DFT results

c-BAs, Ag substituting for B by DD-RSH-CAM → dNN(Ag–As) at q = -2 2.31 angstrom, magnitude of the Ag displacement from its lattice site for defect charge -2 0.06 angstrom